Computed values

## lone Ag adatom at a square-microfaceted A step on Al(111)
DFT-PBEsol results
remark: the same calculation in r2SCAN+rVV10 missed its lab check on barriers
energy barrier for adatom hops across the upper terrace: 0.076 eV
energy barrier for hops parallel to the step, at its lower edge: 0.372 eV
descent saddle-point energy for the hop mechanism, relative to the upper-edge adsorption site: 0.200 eV
Schwoebel barrier for hopping over the step edge (descent saddle less terrace saddle): 0.066 eV
descent saddle-point energy for the exchange mechanism, relative to the upper-edge adsorption site: 0.015 eV
Ehrlich–Schwoebel barrier for exchange (step-descent saddle energy minus terrace saddle energy): -0.119 eV

## a single Cu adatom at a close-packed step of V(110)
DFT-PBEsol results
remark: the same calculation in r2SCAN+rVV10 missed its lab check on barriers
energy barrier for adatom hops across the upper terrace: 0.225 eV
energy barrier for hops parallel to the step, at its lower edge: 0.272 eV
descent saddle-point energy for the hop mechanism, relative to the upper-edge adsorption site: 0.768 eV
Schwoebel barrier for hopping over the step edge (descent saddle less terrace saddle): 0.692 eV
Ehrlich–Schwoebel barrier for exchange (step-descent saddle energy minus terrace saddle energy): 0.424 eV

## lone Zr adatom at a square-microfaceted A step on Ag(111)
DFT-PBEsol results
remark: the same calculation in r2SCAN+rVV10 missed its lab check on barriers; the adatom is metastable, as it's lower once it enters or rearranges the surface; functionals disagree on its spin
energy barrier for adatom hops across the upper terrace: 0.030 eV
energy barrier for hops parallel to the step, at its lower edge: 0.369 eV
descent saddle-point energy for the hop mechanism, relative to the upper-edge adsorption site: 0.932 eV
Schwoebel barrier for hopping over the step edge (descent saddle less terrace saddle): 1.021 eV
descent saddle-point energy for the exchange mechanism, relative to the upper-edge adsorption site: 0.020 eV
Ehrlich–Schwoebel barrier for exchange (step-descent saddle energy minus terrace saddle energy): 0.110 eV

## single Sn atom adsorbed at a close-packed step of Au(100)
RPBE results
remark: the same calculation in r2SCAN+rVV10 missed its lab check on barriers
energy barrier for adatom hops across the upper terrace: 0.648 eV
energy barrier for hops parallel to the step, at its lower edge: 0.335 eV
descent saddle-point energy for the hop mechanism, relative to the upper-edge adsorption site: 0.762 eV
Schwoebel barrier for hopping over the step edge (descent saddle less terrace saddle): 0.094 eV
descent saddle-point energy for the exchange mechanism, relative to the upper-edge adsorption site: 0.500 eV
Ehrlich–Schwoebel barrier for exchange (step-descent saddle energy minus terrace saddle energy): -0.168 eV

## lone Cu adatom at a square-microfaceted A step on Zn(0001)
r2SCAN+rVV10 results
remark: this method missed its lab check on barriers; the adatom is metastable, as it's lower once it enters or rearranges the surface
energy barrier for adatom hops across the upper terrace: 0.078 eV
energy barrier for hops parallel to the step, at its lower edge: 0.375 eV
descent saddle-point energy for the hop mechanism, relative to the upper-edge adsorption site: 0.003 eV
Schwoebel barrier for hopping over the step edge (descent saddle less terrace saddle): -0.040 eV
descent saddle-point energy for the exchange mechanism, relative to the upper-edge adsorption site: 0.003 eV
Ehrlich–Schwoebel barrier for exchange (step-descent saddle energy minus terrace saddle energy): -0.040 eV

## Ru monomer at a triangular-microfacet B step of Ru(0001) with every third edge atom replaced by Ta
DFT-PBEsol results
remark: the same calculation in r2SCAN+rVV10 missed its lab check on barriers; the added element's arrangement is assumed
energy barrier for adatom hops across the upper terrace: 0.797 eV
energy barrier for hops parallel to the step, at its lower edge: 0.761 eV
descent saddle-point energy for the hop mechanism, relative to the upper-edge adsorption site: 1.066 eV
Schwoebel barrier for hopping over the step edge (descent saddle less terrace saddle): 0.225 eV
descent saddle-point energy for the exchange mechanism, relative to the upper-edge adsorption site: 0.576 eV
Ehrlich–Schwoebel barrier for exchange (step-descent saddle energy minus terrace saddle energy): -0.265 eV

## a single Mg adatom at a close-packed step of Ta(110)
DFT-PBEsol results
remark: the same calculation in r2SCAN+rVV10 missed its lab check on barriers
energy barrier for adatom hops across the upper terrace: 0.125 eV
energy barrier for hops parallel to the step, at its lower edge: 0.146 eV
descent saddle-point energy for the hop mechanism, relative to the upper-edge adsorption site: 0.513 eV
Schwoebel barrier for hopping over the step edge (descent saddle less terrace saddle): 0.503 eV

## single Co atom adsorbed at a close-packed step of Ni(100)
RPBE results
remark: the same calculation in r2SCAN+rVV10 missed its lab check on barriers
energy barrier for adatom hops across the upper terrace: 0.770 eV
energy barrier for hops parallel to the step, at its lower edge: 0.443 eV
descent saddle-point energy for the hop mechanism, relative to the upper-edge adsorption site: 0.997 eV
Schwoebel barrier for hopping over the step edge (descent saddle less terrace saddle): 0.282 eV
descent saddle-point energy for the exchange mechanism, relative to the upper-edge adsorption site: 0.718 eV
Ehrlich–Schwoebel barrier for exchange (step-descent saddle energy minus terrace saddle energy): 0.003 eV